| Formula | Case | Functional | Remark | Result |
|---|---|---|---|---|
| bare W(110) | reaction Mo(NtBu)2(NMe2)2 → Mo(NtBu)2(NMe2)* + NMe2* (Mo(NtBu)2(NMe2)2 = bis(tert-butylimido)bis(dimethylamido)molybdenum) at a full inhibitor layer of bis(dimethylamino)dimethylsilane (bound by SiMe2(NMe2)2 → SiC4H12N* + C2H6N*; 1.3 per nm²), 1.48 nm² cell, gas at 10 Pa | transition-state theory on r2SCAN+rVV10 | not checked against measurements; a product has no bond to the surface, and might desorb; the inhibitors move aside, over an unknown barrier; with estimated vibrations | log10(k_−1/s⁻¹) for the reverse step at 250 °C -8.9 |
| clean Ru(0001) | reaction HfI4 → HfI3* + I* at a full inhibitor layer of (dimethylamino)trimethylsilane (bound by SiMe3(NMe2) → SiC5H14N* + ½ H2; 1.9 per nm²), 1.57 nm² periodic slab, gas held at 10 Pa | transition-state theory on rev-vdW-DF2//r2SCAN+rVV10 | not checked against measurements; from a constrained structure, not a true saddle; other bonds change too; the inhibitors move aside, over an unknown barrier; the top may be a constrained point on the way into the layer; with estimated vibrations | log10(k_−1/s⁻¹) for the reverse step at 250 °C -14.2 |
| clean TiN(100) | reaction MoCl5 → MoCl4* + Cl* at a full inhibitor layer of acetylacetone (enol) (bound by Hacac → C5H7O2* + ½ H2; 3.4 per nm²), 1.78 nm² periodic slab, gas held at 10 Pa | transition-state theory on r2SCAN+rVV10 | not checked against measurements; a product has no bond to the surface, and might desorb; each molecule is taken to wait as the bound ion; with estimated vibrations | log10(k_−1/s⁻¹) for the reverse step at 400 °C 7.1 |